Simulation summary

4H-SiC, point defect In_C, 4H, C(h) site, charge state +2, 3 unpaired electrons, free-carrier scattering neglected, defect concentration 1×10²⁰ cm⁻³ / r2SCAN + T-matrix and Boltzmann transport (remark: this method missed its lab check on dopants that give free carriers; the defect's scattering is probably a little low; leaves out scattering by the defect's spin or reorientation) / average inverse relaxation time for phonon-defect scattering at 2 THz 3.8 ns⁻¹ / average inverse relaxation time for phonon-defect scattering at 3 THz 860 ns⁻¹ / average inverse relaxation time for phonon-defect scattering at 4 THz 51 ns⁻¹ / average inverse relaxation time for phonon-defect scattering at 6 THz 44 ns⁻¹ / average inverse relaxation time for phonon-defect scattering at 8 THz 140 ns⁻¹ / average inverse relaxation time for phonon-defect scattering at 12 THz 140 ns⁻¹
beta-Ga2O3 [C2/m], Sc on Ga's site, octahedral Ga site, neutral, 1e20 defects/cm³ / PBEsol (partly with r2SCAN force constants) + T-matrix and Boltzmann transport (remark: the same calculation in r2SCAN missed its lab check) / average inverse relaxation time for phonon-defect scattering at 1.5 THz 0.32 ns⁻¹ / average inverse relaxation time for phonon-defect scattering at 2 THz 1.2 ns⁻¹ / average inverse relaxation time for phonon-defect scattering at 3 THz 6.7 ns⁻¹ / average inverse relaxation time for phonon-defect scattering at 4 THz 13 ns⁻¹ / average inverse relaxation time for phonon-defect scattering at 6 THz 16 ns⁻¹
wurtzite AlN, point defect Fe_Al, neutral defect with 5 unpaired electrons, concentration 1 × 10²⁰ cm⁻³ / r2SCAN + T-matrix and Boltzmann transport (remark: this method missed its lab check; leaves out scattering by the defect's spin or reorientation) / average inverse relaxation time for phonon-defect scattering at 2 THz 0.24 ns⁻¹ / average inverse relaxation time for phonon-defect scattering at 3 THz 1.6 ns⁻¹ / average inverse relaxation time for phonon-defect scattering at 4 THz 8.3 ns⁻¹ / average inverse relaxation time for phonon-defect scattering at 6 THz 160 ns⁻¹ / average inverse relaxation time for phonon-defect scattering at 8 THz 67 ns⁻¹ / average inverse relaxation time for phonon-defect scattering at 12 THz 62 ns⁻¹
zinc-blende GaAs [F-43m], Ag on Ga's site, charge -2, no free-carrier scattering, 1e20 defects/cm³ / HSE06 (partly with r2SCAN force constants) + T-matrix and Boltzmann transport (remark: the same calculation in r2SCAN missed its lab check on dopants that give free carriers; the defect's scattering is probably a little low) / average inverse relaxation time for phonon-defect scattering at 0.5 THz 0.034 ns⁻¹ / average inverse relaxation time for phonon-defect scattering at 1 THz 1.0 ns⁻¹ / average inverse relaxation time for phonon-defect scattering at 1.5 THz 81 ns⁻¹ / average inverse relaxation time for phonon-defect scattering at 2 THz 62 ns⁻¹ / average inverse relaxation time for phonon-defect scattering at 3 THz 59 ns⁻¹ / average inverse relaxation time for phonon-defect scattering at 4 THz 4.9 ns⁻¹
α-Al2O3 [R-3c], K on Al's site, charge -2, K relaxed off the site, no free-carrier scattering, 1e20 defects/cm³ / HSE06 (partly with r2SCAN force constants) + T-matrix and Boltzmann transport (remark: the same calculation in r2SCAN missed its lab check on dopants that give free carriers; the defect's scattering is probably a little low) / average inverse relaxation time for phonon-defect scattering at 2 THz 1.2 ns⁻¹ / average inverse relaxation time for phonon-defect scattering at 3 THz 6.9 ns⁻¹ / average inverse relaxation time for phonon-defect scattering at 4 THz 53 ns⁻¹ / average inverse relaxation time for phonon-defect scattering at 6 THz 190 ns⁻¹ / average inverse relaxation time for phonon-defect scattering at 8 THz 180 ns⁻¹ / average inverse relaxation time for phonon-defect scattering at 12 THz 240 ns⁻¹